BaCrO4 in Cmcm, (100) surface, 7.7 Å film; LDA+U; calculated direct gap E$_g$,dir: 3.120 eV; vs lab value: bulk BaCrO4 (Pnma): band gap = 2.6 eV